formula & space group & case & method & remark & formation energy relative to the most stable O site in the extreme Hf-rich limit, where a native defect has zero formation energy [eV] & formation energy relative to the most stable O site in the extreme Si-rich limit, where a native defect has zero formation energy [eV] & ΔE$_f$ relative to the most stable O site (midpoint chemical potentials) [eV] \\
\hline
Hf$_2$Si & I4/mcm & O interstitial paired with a missing Hf atom & GGA-PBEsol & not checked against measurements & 4.46 & 2.44 & 3.45 \\